The (112̄0) facet of ordered Hg₀.₅Zn₀.₅Se₀.₅Te₀.₅ (P3m1, trigonal) (10.8 Å film) was studied in PBEsol, where its γ_surf equals 0.22 J/m2.

Within PBE+D3(BJ), a sheet of tetragonal silver monoiodide (P4/nmm, tetragonal) (2 layers) is found to have an EA of 3.87 eV.